{"formula": "palladium monosilicide", "sg": "Pnma, #62", "case": "isolated [001] nanowire with a diameter of 0.86 nm, made, 24 atoms per unit cell, composition Pd₁₂Si₁₂, T = 300 K, transport along the wire axis", "xc": "RPBE on rescaled r2SCAN geometries", "remark": "not checked against measurements; partly reconstructed from the ideal cut", "ballistic conductance at E − E_F = -0.2 eV [G₀]": 2.29, "ballistic conductance at E − E_F = -0.1 eV [G₀]": 3.06, "ballistic conductance at E − E_F = +0.1 eV [G₀]": 1.99, "ballistic conductance at E − E_F = +0.2 eV [G₀]": 1.65}
{"formula": "amorphous SiO2 with 4.1 OH per nm²", "case": "band of the O-H stretch of hydrogen-bonded OH bonded to Si (the higher in wavenumber of 2 such; one mode per cell) at the reacting site before the step O-H* + Si(nPr)(OMe)3 → O-Si(OMe)3* + C3H8, 1.5 nm² cell", "xc": "rev-vdW-DF2", "remark": "one small patch, and a learned potential made the glass", "average length of the stretching bonds [angstrom]": 0.985}
{"formula": "an As vacancy near the interface of Al2O3 on In-terminated InAs(001)", "case": "2.0 Å into the InAs from interface 1, the upper cation-terminated (001) face of InAs against Al2O3, at a site bonded to 4 In", "xc": "HISS", "remark": "one site in one model; a nearby site is lower; a lower state of another sort isn't counted; includes a wider rearrangement of the stack; the defect moves or rebonds away from this site; not converged with the cell's size; a charge may be bound only by the small cell; the same calculation in HSE06 missed its lab check", "Hubbard U of the defect level, U_eff, with q = +1 as the middle charge state [eV]": 1.21, "Hubbard U of the defect level, U_eff, with q = 0 as the middle charge state [eV]": 0.06}
{"formula": "β-Si₃N₄(0001) slab capped with 6.0 NH₂/nm² and 6.0 NH/nm²", "case": "etch step (*N)2SiF2 + HCl(g) + NH3(g) → (*N)SiClF2 + *NH + NH3(g) (HCl breaking the Si-N back bond, with NH3 as the proton's relay; once the site has reacted with 1 HF; the site also has a dative bond to *NH2), cell area 1.50 nm²", "xc": "r2SCAN+rVV10", "remark": "other bonds change too", "ΔE_ZPE (separated reactants → separated products) [eV]": 0.12}
{"formula": "reaction Ru(C2H5)Cp(CO)2* → RuCp(CO)2* + C2H5* on Ru(10-15) precovered with 8.9 O per nm²", "case": "supercell area of 1.69 nm²", "xc": "RPBE//rev-vdW-DF2", "remark": "the layer has a lower arrangement that the search missed; the program warned about an electronic state; the layer rearranges into a higher form than its reference, and a lower one may exist; the search may have missed a lower arrangement of the layer; it binds differently on the clean surface", "transition-state energy relative to that on the clean surface, both referenced to the gas phase [eV]": 0.97}
{"formula": "aqueous conversion of [Mg(SO4)(OH)(H2O)4]⁻ (octahedral, singlet, ligand bound by 1 sulfuryl O) to [Mg(SO4)(OH)(H2O)3]⁻ (trigonal bipyramidal, singlet, ligand bound by 1 sulfuryl O)", "case": "balanced by liquid water; ligand, in any protonation state: sulfate", "xc": "LC-ωPBE-D3(BJ)/SMD//B3LYP-D4 with no outer waters", "remark": "not checked against measurements", "standard-state Gibbs free energy change (25 °C) [kJ mol⁻¹]": -5.9}
{"formula": "gaseous MnMe(CO)4", "case": "name: tetracarbonyl(methyl)manganese", "xc": "binary-encounter-Bethe (BEB) theory on G0W0 levels//ωB97X-D3(BJ)", "remark": "not checked against measurements", "total electron-impact ionization cross section Q_ion(10 eV) [Å²]": 0.353, "total electron-impact ionization cross section Q_ion(12 eV) [Å²]": 0.983, "total electron-impact ionization cross section Q_ion(15 eV) [Å²]": 2.07, "total electron-impact ionization cross section Q_ion(20 eV) [Å²]": 5.42, "total electron-impact ionization cross section Q_ion(30 eV) [Å²]": 11.4, "total electron-impact ionization cross section Q_ion(50 eV) [Å²]": 17.0}
{"formula": "amorphous indium gallium oxide with an atomic In:Ga ratio of 1:2", "case": "Ga atom (bonded to 4 O; 3.79 Å from the defect) at interstitial H (charge -1; as H on metal; nearest metals In at 1.8 Å, Ga at 2.3 Å, Ga at 2.5 Å, In at 3.0 Å and In at 3.1 Å)", "xc": "DFT-r2SCAN", "remark": "such values missed their lab check; a learned potential made the glass; usually not the lowest form at this charge", "quadrupole interaction constant C_Q of the ⁷¹Ga nucleus [MHz]": -15.8, "EFG asymmetry parameter η": 0.17}
{"formula": "non-crystalline In–Ga–Zn oxide with [In]:[Ga]:[Zn] = 2:1:2", "case": "In atom (bonded to 4 O; 3.86 Å from the defect) at an O vacancy holding two H (charge 0; as two H on metals; the missing O was bonded to 3 In and 1 Zn; nearest metals In at 2.0 Å, Zn at 2.1 Å, In at 2.2 Å, In at 2.3 Å and Zn at 3.6 Å)", "xc": "DFT-r2SCAN", "remark": "not checked against measurements; a learned potential made the glass; with the core hole its sign may differ", "In 1s XPS binding energy shift (initial-state approximation) referenced to the mean of all In sites in the defect-free film [eV]": 0.30, "initial-state chemical shift of the In 1s XPS binding energy from the same atom's defect-free value [eV]": -0.11}
{"formula": "w-aluminum nitride", "case": "vacancy on the nitrogen sublattice next to zirconium replacing aluminum, charge 0, spin 1, about Cs symmetry, nucleus: Al with 4 N at 1.88 to 1.90 Å, 3.31 Å from the atom with the most spin, mean of 2 alike", "xc": "DFT-HSE06", "spin-up minus spin-down electron count in the atom's Voronoi cell [electrons]": 0.003, "s-projected spin magnetization within the atom's PAW sphere [electrons]": 0.001, "net p-electron spin within the atom's projector augmented-wave sphere [electrons]": 0.001}
{"formula": "monoclinic gallium(III) oxide", "case": "titanium replacing gallium, charge 0, spin 1/2, on the Ga site with 6 O at a mean 2.00 Å, about Cs symmetry, nucleus: Ga with 4 O at 1.83 to 1.87 Å, 3.32 Å from the atom with the most spin", "xc": "PBEsol on HSE06 geometries", "⁶⁹Ga quadrupole coupling constant [MHz]": 15.9, "spin-up minus spin-down electron count in the atom's Voronoi cell [electrons]": 0.003}
{"formula": "silicon-I", "case": "zinc on a lattice site next to sulfur on a lattice site, most stable configuration of each charge state", "xc": "DFT-HSE06", "relaxation volume of the defect with charge 0 [Å3]": 1.1, "formation energy sensitivity to equibiaxial tensile strain in the (001) plane for the defect with charge 0, ∂E_form/∂ε [meV/%]": -8, "∂E_form/∂ε for [110] uniaxial loading with free lateral relaxation, tensile strain positive, charge 0 [meV/%]": -4}
{"formula": "4H-silicon carbide", "case": "platinum at an interstitial site, 4H polytype, charge state -2", "xc": "DFT-r2SCAN", "remark": "such values missed their lab check; the frozen core may make Si's shifts 10 to 20% too large", "Si 2p E_B(defective) − E_B(pristine) in the initial-state picture for an atom 2.1 Å from the defect centre [eV]": -1.84, "initial-state chemical shift of the Si 2p binding energy with respect to the defect-free host, averaged over 2 atoms located 2.3 Å from the center of the defect [eV]": -0.70, "Si 2p E_B(defective) − E_B(pristine) in the initial-state picture for an atom 2.5 Å from the defect centre [eV]": -0.83, "Si 2p E_B(defective) − E_B(pristine) in the initial-state picture for an atom 2.6 Å from the defect centre [eV]": -0.81, "Si 2p E_B(defective) − E_B(pristine) in the initial-state picture for an atom 3.0 Å from the defect centre [eV]": -0.64, "Si 2p E_B(defective) − E_B(pristine) in the initial-state picture for an atom 3.1 Å from the defect centre [eV]": -0.44}
{"formula": "the aqueous cleavage of the Si-C bond of SiF3-CH2CH2SiH3 (a cluster model of SiC or SiCO) by F⁻", "case": "3 further explicit waters, etchant at 1 mol/L, associative path", "xc": "B3LYP-D4/C-PCM", "remark": "this method missed its lab check", "free-energy increase ΔG at 25 °C between the two states identified by ωB97M-V as setting the barrier [kJ mol⁻¹]": 136.4}
{"formula": "bare (001) surface of monoclinic HfO₂", "case": "surface Hf atom (bonded to 5 O, and to N of the adsorbate; 0.6 Å below the adsorbate-free surface's top heavy atom; one of 2 alike) beside intact adsorbed Hf(NMe2)4, adsorbed at a surface density of 0.95 × 10¹⁴ per cm²", "xc": "HSE06 ΔSCF on r2SCAN+rVV10 geometries", "remark": "its lab check passed, but had no case like this; the surface is metastable, as it has a lower form; partly dissociated, with a bond stretched by over 18%; includes a rearrangement of the slab; less sure for a transition metal in a compound", "ΔBE(Hf 4f7/2) vs. the substrate peak [eV]": -0.35}
{"formula": "MgZnO2 (Pmc21) with W on 6.25% of the Zn sites (1.3×10²¹ cm⁻³)", "case": "ordered alloy, periodic array of neutral dopants, at the undoped r2SCAN lattice, site symmetry 1, no spin-orbit coupling", "xc": "DFT-r2SCAN", "remark": "not checked against measurements; another form is close in energy, and other methods may prefer it; one dopant per cell can't show mixed charge states", "host-band free-carrier count per dopant": 0.00}
{"formula": "bulk LaCl3", "sg": "P63/m", "case": "etch reaction LaCl3(s) + 3 H(Me2amd)(g) → La(Me2amd)3(g) + 3 HCl(g) (Me2amd = N,N'-dimethylacetamidinate)", "xc": "rev-vdW-DF2//r2SCAN+rVV10", "remark": "only r2SCAN+rVV10 has a lab check's verdict", "overall reaction energy per removed atom [eV]": 4.68}
{"formula": "Bi3SbTe6", "sg": "R-3m", "case": "interstitial Ru, an ordered alloy", "xc": "r2SCAN+rVV10", "nearest-neighbour Ru–Te distance, charge state +2 [angstrom]": 2.75, "nearest-neighbour Ru–Te distance, charge state +1 [angstrom]": 2.77, "nearest-neighbour Ru–Sb distance, charge state 0 [angstrom]": 2.76, "nearest-neighbour Ru–Sb distance, charge state -2 [angstrom]": 2.46}
{"formula": "MeOH adsorbed on zinc-blende ZnS(110), with one H2S for each top Zn, a third of them split into SH and H", "case": "molecularly adsorbed at 0.82 per nm²", "xc": "RPBE-D3//r2SCAN+rVV10", "remark": "not checked against measurements; the surface is metastable, as it has a lower form", "adsorption energy (negative if bound) [eV]": -0.50}
{"formula": "cubic Y2O3", "sg": "Ia-3", "case": "Ni on Y's site, on the Y site with 6 O neighbours at a mean 2.28 Å, net spin 2 μB at charge -1 and 1 μB at charge -2, in a metastable form at charge -1", "xc": "DD-r2SCAN", "remark": "from an extrapolated curve; such values missed their lab check", "Franck–Condon energy E_FC in final charge state -2, from the ground-state geometry of initial charge state -1 [eV]": 1.95}
{"formula": "bare (111) face of Cu₂O", "case": "O atom (bonded to C; accepting an H bond from O) of intact adsorbed hexafluoroacetylacetone (enol), adsorbed at a surface density of 0.81 × 10¹⁴ per cm²", "xc": "r2SCAN on r2SCAN+rVV10 geometries", "remark": "another termination may be more stable; the surface is metastable, as it has a lower form; includes a rearrangement of the slab; at best metastable, as a reacted form is lower", "ground-state Bader charge of O [e]": -1.16}
{"formula": "Ir", "sg": "Fm-3m", "case": "cleavage through a sheet of Be on Ir sites in the (111) plane, 3.91 Be per nm² or 1 per 4 primitive cells of the plane, neutral cell, cut between atomic planes 2.22 Å apart", "xc": "PBEsol on rescaled r2SCAN geometries", "remark": "not checked against measurements", "change in unrelaxed cleavage energy per Be atom with respect to the pristine crystal [eV]": 0.23, "rigid-block cohesive strength estimated at the separation of maximum traction in r2SCAN [GPa]": 43.8, "relative change in cohesive strength vs. the pure crystal (estimated at the r2SCAN peak-stress separation) [%]": -2.2}
{"formula": "SiH₂I adsorbed on Si-terminated CoSi₂(111) precovered with 3.4 (EtCp) per nm²", "case": "supercell area of 1.49 nm²", "xc": "r2SCAN+rVV10//rev-vdW-DF2", "remark": "the same calculation in rev-vdW-DF2 missed its lab check on clean surfaces; the layer rearranges into a higher form than its reference, and a lower one may exist; the layer has a lower arrangement that the search missed; the clean surface's cell may differ in width", "coverage-induced change in adsorption energy from the clean surface (positive if weaker) [eV]": 0.44}
{"formula": "an extra Be atom in amorphous Ta39Al14N47", "case": "relaxed from the largest voids, mean over sites", "xc": "RPBE on r2SCAN geometries", "remark": "the same calculation in r2SCAN missed its lab check; a learned potential made the glass; single hops understate the barrier to diffusion", "E_m of the easiest single hop [eV]": 0.97, "E_sol at the TS of the minimum-barrier hop (vs. bulk Be) [eV]": 1.41}